## Ag2NiAl4 (R-3m)
DFT-HSE06 results
volume: 15.9 Å3/atom

## Ba3NiO4 (barium nickel oxide) (R-3c, #167)
DFT-r2SCAN results
volume: 18.4 Å3/atom

## V-Mo-Ni compound VMoNi8 (P4/m, #83), +1.6% uniaxial strain along [100], other dimensions held
DFT-r2SCAN results
electronic density of states near the Fermi level (within about 0.2 eV): 1.127 states/eV per atom
elastic strain energy: 2.913 meV/atom
uniaxial stress (tension positive): 5.191 GPa

## HfTi3Mo2Ge4 (hafnium titanium molybdenum germanide) (Amm2, #38), on the lattice of HfZr3Mo2Ge4
DFT-r2SCAN results
mean distance to the closest neighbouring atom: 2.628 angstrom
⟨d⟩ from the Ti site to its 6 NNs: 2.767 angstrom